Q: What does r2SCAN+rVV10 give for AgMgGaTe3 (Cm, #8)?
A: The lattice thermal conductivity along a at 300 K by the Boltzmann equation in r2SCAN is 1.72 W/(m K), the lattice thermal conductivity along b at 300 K by the Boltzmann equation in r2SCAN is 2.52 W/(m K), the lattice thermal conductivity along c at 300 K by the Boltzmann equation in r2SCAN is 1.72 W/(m K), the free path beyond which half of the heat is carried at 300 K by the Boltzmann equation in r2SCAN is 44.3 nm, the mean lattice thermal conductivity with one isotope of each element at 300 K by the Boltzmann equation in r2SCAN is 2.00 W/(m K) and the share of the heat-carrying phonons' scattering that is by four-phonon collisions in r2SCAN with dispersion forces at 300 K is 26.4 %.